Calculated properties

Within optB88-vdW//rev-vdW-DF2, AlH2I(ads) → AlHI(ads) + H(ads) on Al-terminated NiAl(100) (remark: this method puts whole depositions too far uphill) is found to have a Δ_rE for separately adsorbed species of -0.13 eV.

Within rev-vdW-DF2 on r2SCAN+rVV10 geometries, the reaction Si-O + H2 → Si-H + H-O of one molecule with one Si-O bond in Zn2SiO4 in non-crystalline form (3 typical bonds, averaged) (remark: the same calculation in r2SCAN+rVV10 missed its lab check on reaction energies; a learned potential made the glass; the search is unsure in glasses with a metal; reducing the cations instead may be far more favourable; many such bonds gave no path; at some sites the attacked bond doesn't fully break) is found to have a ΔE_r with respect to the isolated gas molecule and the empty glass host (exothermic if < 0) of 1.17 eV.

Si3H8* → SiH3SiHSiH3* + H*, Co/Si-terminated CoSi(100), 0.6 iPr-dad nm⁻² precoverage (1.56 nm² cell, iPr-dad: 1,4-diisopropyl-1,4-diazabutadiene) was studied in rev-vdW-DF2 (remark: not checked against measurements; an adsorbate has partly split; an adsorbed state may be short-lived; it may split as it lands), where its Δ_rE for separately adsorbed species equals -0.64 eV.

Within optB88-vdW//rev-vdW-DF2, the reaction Rh(MeCp)* + O* → Rh(cyclo[C(CH2)CHCHCHCH])* + OH* on Rh(100) (remark: this method puts whole depositions too far uphill; a ligand is bound by another atom than usual; an adsorbate's ring lies on the surface, and has nearly left its metal) is found to have a Δ_rE for separately adsorbed species of -0.47 eV.

The reaction SiH2Cl* + H* → SiH2* + HCl(g) (elimination from an adsorbed fragment; the group's Cl leaves with the other site's H, and its Si atom bonds to that site) at the two atoms of one dimer (Si-SiH2Cl and Si-H) on 3C-SiC(001) (2×1), H-covered apart from the site (cell cross-section 1.52 nm² parallel to the surface) was studied in rev-vdW-DF2//r2SCAN+rVV10 (remark: not checked against measurements; other bonds change too), where its reaction energy to the separated products equals 2.49 eV, its ΔE(ads. products), pre-desorption reaction energy equals 2.28 eV and its desorption energy E_des (gaseous product) equals 0.21 eV.

Within r2SCAN+rVV10//rev-vdW-DF2, the reaction Hf(NH3)Cp2Cl* → Hf(NH3)Cp2* + Cl* on Hf/N-terminated HfN(100) (remark: this method puts whole depositions too far uphill) is found to have a Δ_rE for separately adsorbed species of -1.51 eV.

Within rev-vdW-DF2//r2SCAN+rVV10, the ligand transfer F* + GeCl4 → Cl* + GeFCl3, which hands Cl to a top Al atom (originally bonded to 5 F) on fivefold-coordinated site on the α-AlF3 (01-12) surface (simulation cell with a 1.92 nm² cross-section parallel to the surface) (remark: not checked against measurements; the ligand ends on another atom) is found to have a reaction energy from the most strongly bound state found to the separated products of 1.22 eV.

the elementary step CH3CCH* + * → CH2CCH* + H* on Ir(100) was studied in r2SCAN+rVV10//rev-vdW-DF2 (remark: not checked against measurements), where its Δ_rE for separately adsorbed species equals -0.28 eV.

CH2NH2(ads) → CH2(ads) + NH2(ads) on NiSi(010) (Ni–Si termination, axis order b < a < c) was studied in rev-vdW-DF2 (remark: not checked against measurements), where its Δ_rE for separately adsorbed species equals -0.42 eV.

Within rev-vdW-DF2, the reaction SiH2I2* → SiH2I* + I* on Ru/Si-terminated CsCl-type RuSi(110) precovered with 14.4 Si per nm² (0.97 nm² cell) (remark: not checked against measurements; the surface itself rearranges) is found to have a Δ_rE for separately adsorbed species of -0.68 eV.

Within rev-vdW-DF2//r2SCAN+rVV10, the reaction O-H* + Ga(NMe2)3 → O-Ga(NMe2)2* + HNMe2 (first ligand exchange) on hydroxylated α-Al2O3(0001) slab carrying 15.3 bridging OH groups per square nanometre (calculated in a cell of 1.37 square nanometers) (remark: not checked against measurements; other bonds change too) is found to have a ΔE_rxn (separated reactants → separated products) of -0.95 eV, an energy of the adsorbed products relative to the separated reactants, prior to desorption of -1.59 eV and a desorption energy of the gaseous byproduct of 0.64 eV.

Al(CH3)2ClI(ads) → Al(CH3)2Cl(ads) + I(ads) on Al/Cu-terminated θ-CuAl2(101) was studied in optB88-vdW//rev-vdW-DF2 (remark: this method puts whole depositions too far uphill), where its Δ_rE for separately adsorbed species equals -0.45 eV.

The reaction BH2* + H* → BH* + H2(g) (elimination from an adsorbed fragment; the group's H leaves with the other site's H) at two bonded surface atoms (Ge-BH2 and Ge-H) on otherwise H-passivated Si(110) surface (calculated in a cell of 1.25 square nanometers) was studied in HSE06-D3(BJ)//r2SCAN+rVV10 (remark: not checked against measurements), where its reaction energy to the separated products equals 1.71 eV.

Within rev-vdW-DF2, the reaction SiI3CH3* → SiI2CH3* + I* on Si/Ti-terminated Ti5Si3(0001) (remark: not checked against measurements; the program warned about an electronic state) is found to have a Δ_rE for separately adsorbed species of -3.39 eV.

the reaction Al(N(CH3)2)(iPr-amd)* → Al(N(CH3)2)* + iPr-amd* on Al-terminated Ni2Al3(10-11) (iPr-amd: N,N'-diisopropylacetamidinate) was studied in rev-vdW-DF2 (remark: this method puts whole depositions too far uphill), where its Δ_rE for separately adsorbed species equals -0.20 eV.

Within rev-vdW-DF2, the reaction cyclo[CH(SiI3)CHCHCHCH]* → (Cp)* + SiI3* on Si-terminated hexagonal MoSi2(10-11) (remark: not checked against measurements; the surface itself rearranges; an adsorbate has partly split) is found to have a Δ_rE for separately adsorbed species of -0.43 eV.

The etch step HCl(g) → Cl (on 1 Y) + H (on 1 O) (HCl splitting its H-Cl bond, starting over Y and O) on hydroxylated bixbyite Y2O3(111), with 3.1 bridging OH per nm² (simulation cell with a 1.94 nm² cross-section parallel to the surface) was studied in ωB97M-V//r2SCAN+rVV10 (remark: not checked against measurements), where its product energy with respect to the separated reactants equals -2.29 eV.

Within RPBE//rev-vdW-DF2, the reaction Si3H8* → SiH3SiH2SiH2* + H* on Si-terminated TaSi2(10-12) precovered with 7.9 Br per nm² (1.53 nm² cell) (remark: not checked against measurements; the surface itself rearranges; an adsorbed state may be short-lived; it may split as it lands; the layer rearranges into a higher form than its reference, and a lower one may exist; the layer has a lower arrangement that the search missed; may include a further rebuilding of the surface) is found to have a Δ_rE for separately adsorbed species of 0.82 eV.

the elementary reaction ZrBr4(ads) + SiH3(ads) → ZrBr3(ads) + SiH3Br(ads) on the Si-terminated (021) surface of ZrSi2 in the c < a < b setting was studied in rev-vdW-DF2 (remark: this method puts whole depositions too far uphill), where its Δ_rE for separately adsorbed species equals 0.80 eV.

The reaction Si-CH3 + H2S → Si-SH + CH4 of one molecule with one Si-CH3 bond in OSG (SiCOH) with one methyl group per Si atom (modeled as Si22C22O33H66) (one bond selected for low E_TS, r = 1.84 Å, θ(Si–C–X) = 111°/111°/112°, nearest neighbors of attacked Si: 3 O and 1 C, of leaving C: 3 H and 1 Si) was studied in r2SCAN on r2SCAN+rVV10 geometries (remark: the same calculation in r2SCAN+rVV10 missed its lab check on reaction energies; the glass is a bond-switching model), where its final-state energy relative to the free reactant molecule and pristine glass (by-product in the gas phase, negative if exoergic) equals -0.65 eV.

the CH3C(C)(CH3)NH2* fragmentation step giving CH3C(C)CH3* + NH2* on an W(110) slab was studied in RPBE//rev-vdW-DF2 (remark: not checked against measurements), where its Δ_rE for separately adsorbed species equals -0.51 eV.

The reaction Si-N + HCl → Si-Cl + H-N of one molecule with one Si-N bond in Hf2Si2O5N2 in non-crystalline form (3 typical bonds, averaged) was studied in r2SCAN on r2SCAN+rVV10 geometries (remark: the same calculation in r2SCAN+rVV10 missed its lab check on reaction energies; a learned potential made the glass; the search is unsure in glasses with a metal; many such bonds gave no path; at some sites the attacked bond doesn't fully break), where its ΔE_r with respect to the isolated gas molecule and the empty glass host (exothermic if < 0) equals 1.13 eV.

Within r2SCAN+rVV10, the etch step *AuF + *F → AuF2(g) (the Au is an adatom, and takes F from the terrace) on Au(111) with 0.9×10¹⁴ F/cm² on its terrace (simulation cell with a 1.16 nm² cross-section parallel to the surface) (remark: not checked against measurements) is found to have a reaction energy with the adsorbed products as the final state of -0.45 eV.

Within rev-vdW-DF2//r2SCAN+rVV10, the etch step (*Ge)3GeH + H(g) → (*Ge)2GeH2 + *Ge• (H• breaking the Ge-Ge back bond) on (111)-oriented germanium in which every top surface atom carries one H atom (computational cell spanning 1.25 nm² in the surface plane) (remark: not checked against measurements) is found to have an energy of reaction (infinitely separated reactants to product) of -0.98 eV.